Calculated properties

r2SCAN+rVV10 gives an isolated slab of 10 cation layers cleaved from bulk rutile TiO₂ (P42/mnm) along the (001) plane (at -2% biaxial strain, bare) (remark: not checked against measurements) a specific surface energy (mean of both faces, relative to the equally strained crystal) of 1.68 J/m² and a magnitude of the vacuum-level offset between the two faces of 0.08 eV.
DFT-r2SCAN predicts that the (Hᵢ–B_Si) defect complex in β-Si₃N₄ (net spin 0 μB at charge 0 and 1 μB at charge -1, in a metastable form at charge -1) (remark: it has rearranged away from the named sites; one charge is never the lowest (negative U); this method missed its lab check) has a (0/−1) charge transition level above the VBM of 4.46 eV and a (0/−1) charge transition level below the CBM of 0.53 eV.
LC-ωPBE-D3(BJ)/SMD//B3LYP-D4 predicts that the reaction of Si(NH₂)₃(N(CH₃)₂) with HF in water to form CH₃(NHCH₃) and SiF(NH₂)₃ (undissociated molecules at 1 mol/L in pure water, no explicit solvent) (remark: checked against only a few measurements; the continuum hydrates HF too weakly) has a free-energy change ΔG from reactants to products at 25 °C of -110.7 kJ mol⁻¹.
LAK on r2SCAN geometries gives the metal with the most spin at an O vacancy (charge +1) in In-Ga-Zn oxide (amorphous, 1:3:6 metal atomic ratio) (remark: not checked against measurements; a learned potential made the glass; the isotropic part lacks core polarization; such forms are almost never the stable ones; some sites may ionize in a larger cell) an isotropic ⁶⁷Zn hyperfine coupling (mean over 10 sites where that is Zn) of 314 MHz, an isotropic ⁶⁷Zn hyperfine coupling (lowest of 10 sites where that is Zn) of 162 MHz, an isotropic ⁶⁷Zn hyperfine coupling (highest of 10 sites where that is Zn) of 503 MHz, a scatter (1σ) of the isotropic ⁶⁷Zn hyperfine coupling (over 10 sites where that is Zn) of 115 MHz, an isotropic ⁶⁹Ga hyperfine coupling (mean over 24 sites where that is Ga) of 1735 MHz and an isotropic ⁶⁹Ga hyperfine coupling (lowest of 24 sites where that is Ga) of 542 MHz.
harmonic transition-state theory on rev-vdW-DF2 predicts that the elementary step Si₂H₆* + Cl* → SiH₃SiH₂* + HCl* on Cu(111) (remark: this method missed its lab check on barriers) has a common logarithm of the rate constant of the back reaction in s⁻¹ per site, at 300 °C and unit coverages of 10.9.
r2SCAN + Landauer transport predicts that Si at the Σ11 (113)[1-10] symmetric tilt grain boundary in fcc Al (substituting for Al, 7.56 solute atoms per nm²) (remark: this method missed its lab check on pure metals' clean boundaries; may not be converged) has a solute-induced increase in specific grain boundary resistance of 0.050 fΩ m², an ASR (area-specific resistance) of 0.396 fΩ m², a mean electron reflectance of 36.3 % and a G/A (Landauer) of 0.9161 ×10¹⁵ S/m².
DFT-r2SCAN gives the (Hᵢ–V_O) defect complex in monoclinic ZrO₂ (P2₁/c) (charge +1, at a 3-fold site of O, C1 symmetry, local vibrational mode: the 2nd highest of 2) (remark: the H fills the vacancy) a mode kinetic energy fraction on the defect H of 0.95.
DFT-r2SCAN gives the (334)[1-10] symmetric tilt grain boundary in β-Sn (remark: r2SCAN puts another bulk phase lower; a lower structure may exist; the boundary is a wide layer) a distance of closest approach between Sn atoms of 2.91 Å.
r2SCAN+rVV10 predicts that individual Pd atom on free-standing graphene with a pore-6 defect (six atoms of one ring removed), its 6 edge atoms each decorated with a single H (where it lands) has a Bader partial charge of palladium of 0.18 e, a Hirshfeld-partitioned spin magnetization on Pd of 0.00 Bohr magnetons, a total magnetic moment of 0 Bohr magnetons and a shortest Pd-C distance of 2.12 Å.
scalar-relativistic PBE0 gives an isolated Rb⁰–I⁰ atom pair (lowest electronic state found, spin-unrestricted) (remark: unlike r2SCAN's) a number of excess majority-spin electrons at a distance of 1.4 Å of 0.00.
r2SCAN on HSE06 geometries gives a Zn_Ga center in monoclinic Ga₂O₃ (charge 0, spin 1/2, on the Ga site with 4 O at a mean 1.84 Å, about Cs symmetry, nucleus: Ga with 6 O at 1.94 to 2.09 Å, 3.71 Å from the atom with the most spin) (remark: the isotropic part lacks core polarization; in a test radical the isotropic part was over 25% off the all-electron value) a Fermi contact term for ⁶⁹Ga of -6.64 MHz and a Ga-69 dipolar hyperfine constant A_dip (A∥ = A_iso + 2A_dip) of 0.30 MHz.
HSE06 on r2SCAN geometries gives a Zn atom (bonded to 5 O; 3.45 Å from the defect) at interstitial H (charge -1; as a hydroxyl; nearest metals Ga at 2.4 Å, Ga at 2.5 Å, Zn at 2.8 Å, Ga at 2.9 Å and Ga at 3.1 Å) in amorphous InGaZnO₄ (remark: such values missed their lab check; a learned potential made the glass; metals trap two of the electrons, and in HSE06 such forms are almost never as stable as charge +1) a ⁶⁷Zn quadrupole coupling constant (C_Q) of 23.8 MHz.
HISS predicts that an O vacancy binding two H atoms in amorphous In-Ga-Zn-O (In:Ga:Zn = 2:1:2) (remark: a learned potential made the glass; not checked against measurements) has a site-to-site variation (standard deviation) of the +2/0 defect level of 0.11 eV and a SD of the (+2/0) CTL over sites, with any downhill hop taken in both charge states of 0.14 eV.
PBE0-D3(BJ)//ωB97X-D3(BJ) predicts that gaseous SnH3(iPr) (name: trihydrido(isopropyl)tin) (remark: not checked against measurements; the ion is at best metastable) has an electron affinity E(optimized neutral) − E(optimized anion) of -0.46 eV and an anion vertical electron detachment energy (VEDE) of 0.98 eV.
CCSD(T)//PBE0-D3(BJ) predicts that the gas-phase reaction CF3C(O)CCOH → CF3C(O)CCO + H (remark: not checked against measurements) has a molar enthalpy of reaction at 298 K of 303.8 kJ mol⁻¹.
DFT-PBEsol predicts that m-phase Hf₀.₅Zr₀.₅O₂ (P21/c) with a cerium content of 6.25% of all cations (clamped to the polar phase's (001) plane at +1% biaxial strain, in its own lowest orientation, one quasi-random Hf15Zr15Ce2O64 cell) (remark: not checked against measurements) has a mean static dielectric constant at fixed strain of 21.0, a strain-clamped static relative permittivity normal to the film, longest cell axis out of plane and unique twofold axis in plane of 17.5, an average ion-clamped dielectric constant ε∞ of 5.31, a smallest principal component of the clamped static dielectric tensor of 17.2, an intermediate principal low-frequency dielectric constant at constant strain, ionic plus electronic of 22.5 and a largest principal static εr at constant strain of 23.5.
HSE06 + Boltzmann transport with a constant mean free path gives monoclinic Pd₇Se₂ (P2₁/c) (r2SCAN structure, axes b < a < c) (remark: not checked against measurements) an orbital magnetoresistance with the field perpendicular to the current (three-axis average, field × mean free path = 100 T nm) of 3.4 %, an orbital magnetoresistance with the field perpendicular to the current (three-axis average, field × mean free path = 1000 T nm) of 71 %, an ordinary (orbital) longitudinal magnetoresistance averaged over three axes at a field–mean-free-path product of 100 T nm of 2.2 % and an ordinary (orbital) longitudinal magnetoresistance averaged over three axes at a field–mean-free-path product of 1000 T nm of 38 %.
PBE0-D3(BJ)//ωB97X-D3(BJ) gives the gas-phase dissociative electron attachment e⁻ + Sn(nBu)Cl3 → SnCl3⁻ + nBu (remark: not checked against measurements) a thermochemical reaction threshold ΔE(0 K) of -1.25 eV.
CCSD(T)//ωB97X-D3(BJ) gives the gas-phase dissociative electron attachment e⁻ + HCOCl → HCO⁻ + Cl (remark: not checked against measurements) a thermochemical reaction threshold ΔE(0 K) of 3.17 eV.
DFT-PBEsol predicts that the band of the bend of GeH bonded to three Si (2 modes per cell) at the reacting site after the step GeH4(g) → GeH3* + H* (at neighbouring atoms of two dimers in one row (bare Ge and bare Ge)) on clean Si(001)-2×1 (2.4 nm² cell) (remark: not checked against measurements; the product may have lower forms; rough, from few k-points) has an in-plane IR intensity per cell (x + y) of 410 km/mol.
r2SCAN-D4//ωB97X-D3(BJ) gives the gas-phase dissociative electron attachment e⁻ + RhMe2 → RhMe + CH3⁻ (remark: not checked against measurements; a ground state's spin is unsure) a thermochemical reaction threshold ΔE(0 K) of 2.49 eV.
DFT-HSE06 gives a C vacancy near the interface of SiO2 on 4H-SiC(1-100) (5.6 Å into the 4H-SiC from interface 1, at a site bonded to 4 Si) (remark: one site in one model) a total spin moment in charge state -2 of 2 Bohr magnetons, a nearest Si–Si spacing across the vacancy for q = -2 of 2.68 Å and a largest local magnetic moment by Hirshfeld analysis, on Si, charge state -2 of 0.35 Bohr magnetons.
r2SCAN+rVV10 gives the WN/o-Hf₀.₅Zr₀.₅O₂/WN stack in short circuit ((111)-oriented Pca2_1 film, W-terminated (0001) electrodes) (6 cation planes thick, ordered alloy, NiAs-type WN strained to fit the film, abrupt single-domain model, polarization counted from cubic fluorite, at the interface that the polarization points toward) (remark: not checked against measurements) an areal density of Zr(film)–W(electrode) contacts of 17.7 per nm², a d_min(Zr_film–W_electrode) of 3.07 Å and a mean contact distance between the film's zirconium and the electrode's tungsten atoms of 3.45 Å.
DFT-r2SCAN gives the Σ13 (320) twin boundary in B20 CoSi a minimum Co-Co internuclear distance of 2.57 Å, a minimum Co-Si distance of 2.15 Å and a minimum Si-Si internuclear distance of 2.38 Å.
r2SCAN+rVV10 gives monolayer MoS₂ with 2.9 × 10¹⁴ cm⁻² of its sulfur atoms replaced by fluorine (1.40 nm² cell) (remark: from a provisional projection) a mean ICOHP per F–Mo bond, added F with 2 Mo neighbours of -2.55 eV and an average F–Mo ICOBI of added F atoms coordinated to 2 Mo of 0.31.
rev-vdW-DF2//r2SCAN+rVV10 predicts that the reaction [C2H3O2]* + Ru(PhEt)(Et-chd) → [C2H3O2]Ru(PhEt)* + Et-chd (Ru(PhEt)(Et-chd) = (1-ethyl-1,4-cyclohexadiene)(ethylbenzene)ruthenium) at a full inhibitor layer of acetic acid (bound by AcOH → C2H3O2* + ½ H2; 7.6 per nm²) on bare Ru(0001) (1.57 nm² cell) (remark: not checked against measurements) has an overall reaction energy, separated reactants to separated products of 2.20 eV.
LC-ωPBE-D3(BJ)/SMD//B3LYP-D4 predicts that the wet-etch step in which aqueous OH⁻ cleaves the Ge-H bond of the Ge cluster model GeH₂(GeH₃)-H (3 further explicit waters, etchant at 1 mol/L, direct path with no adduct) (remark: this method missed its lab check) has a Gibbs free energy of association of the separated reactants into the reactant complex at 25 °C of 29.6 kJ mol⁻¹, a Gibbs free energy of the intermediate (bond cleaved, new group on the central atom) relative to the separated reactants at 25 °C of 120.5 kJ mol⁻¹, a relative Gibbs energy of TS2 (hydrogen transfer, 25 °C, separated reactants as zero) of 128.3 kJ mol⁻¹ and a Gibbs energy ΔG of the post-reactive complex relative to the reactants at infinite separation (25 °C) of 21.4 kJ mol⁻¹.
LDA on PBEsol geometries gives randomly distributed H interstitials in cubic CoSi₂ (Fm3̄m) (2.9 per 100 lattice sites) a g(EF), electronic density of states per atom at the Fermi level of 0.30 states/(eV atom).
RPBE//rev-vdW-DF2 gives the bond scission of adsorbed CH₂CC that gives CHCC* and H* on rhodium (211) an activation energy from the adsorbed reactant of 1.05 eV.
LAK on r2SCAN geometries predicts that an O atom (bonded to 4 Zn at 1.93 to 2.02 Å) (the higher in coupling of 2 such) in amorphous ternary oxide containing gallium and zinc in a mole ratio of 1 to 5 (defect-free, quenched sample 2) (remark: such values missed their lab check; a learned potential made the glass) has a ¹⁷O QCC (C_Q) of 1.68 MHz.
ωB97M-V/SMD//B3LYP-D4 with no outer waters predicts that the aqueous conversion of [NiF(OH)(H2O)4] (octahedral, triplet) to [NiF(OH)(H2O)3] (square pyramidal, triplet) (balanced by liquid water) (remark: not checked against measurements) has a standard Gibbs free energy change at 25 °C of 11.5 kJ mol⁻¹.
DD-PBE0 on r2SCAN+rVV10 geometries gives rutile-structured TiO₂ with Ti-site co-substitution of 1 Al and 1 Ta per 8-f.u. supercell (lowest arrangement found, (110) film clamped to the lattice of MoO2, space group Cm) (remark: not checked against measurements; for one orientation of the dopants) a calculated energy gap of 3.59 eV.